Calculated properties

Task: estimate the r2SCAN result for a (100)-oriented GdPd2P2 surface (I4/mmm) (6.2 Å film) (remark: doubtful: it includes the strain energy of another functional's geometry).
Answer: surface energy γ 1.32 J m⁻²

Q: What does PBEsol give for a (001)-oriented PbBi surface (Fm-3m) (6.4 Å film)?
A: The surface energy γ is 0.20 J m⁻².

Task: estimate the revPBE result for a (001)-oriented Zr2AlN3 surface (I4/mmm) (13.3 Å film) (remark: doubtful: it includes the strain energy of another functional's geometry).
Answer: surface energy γ 1.57 J m⁻²

Q: What does MACE-MPA-0 (machine-learned potential) give for a (001)-oriented HfTiO4 surface (P21) (5.0 Å film)?
A: The surface energy γ is 2.13 J m⁻².

Task: estimate the PBE result for the (010) surface of Si2N2O (Cmc21) (8.3 Å film).
Answer: surface energy γ 2.02 J m⁻²

Task: estimate the rSCAN result for a (11-20)-oriented Li2SbNbO6 surface (R-3) (10.4 Å film) (remark: doubtful: it includes the strain energy of another functional's geometry).
Answer: surface energy γ 1.37 J m⁻²

Q: What does PET-MAD-S 1.6 (machine-learned potential) give for the (110) surface of zinc-blende CuCl (F-43m) (7.7 Å film)?
A: The surface energy γ is 0.06 J m⁻².

Task: estimate the MACE-MPA-0 (machine-learned potential) result for the (11-20) surface of IrPtAl3 (P3m1) (4.2 Å film).
Answer: surface energy γ 1.43 J m⁻²

Task: estimate the PBEsol result for the (110) surface of inverse Heusler Mn2CoAl (F-43m) (4.0 Å film).
Answer: surface energy γ 2.78 J m⁻²

Task: estimate the PBEsol result for a (11-20)-oriented InGaN2 surface (P3m1) (10.1 Å film).
Answer: surface energy γ 1.36 J m⁻²

Task: estimate the PBE result for a (001)-oriented rocksalt InN surface (Fm-3m) (9.4 Å film).
Answer: surface energy γ 0.74 J m⁻²

Q: What does PW91 give for a (100)-oriented InGa2N3 surface (Cmc21) (10.0 Å film) (remark: doubtful: it includes the strain energy of another functional's geometry)?
A: The surface energy γ is 1.59 J m⁻².

Task: estimate the PET-OMat-S (machine-learned potential) result for a (110)-oriented pyrite-type ZnSe2 surface (Pa-3) (4.5 Å film).
Answer: surface energy γ 0.18 J m⁻²

Q: What does MACE-MPA-0 (machine-learned potential) give for a (11-20)-oriented AlInO3 surface (R3c) (10.3 Å film)?
A: The surface energy γ is 1.24 J m⁻².

Q: What does PBE give for a (11-20)-oriented N-phase NaNbO3 surface (8.1 Å film) (remark: doubtful: it includes the strain energy of another functional's geometry)?
A: The surface energy γ is 0.92 J m⁻².

Task: estimate the r2SCAN result for a (10-10)-oriented Lu4IrCuZn2 surface (R-3m) (4.1 Å film).
Answer: surface energy γ 1.42 J m⁻²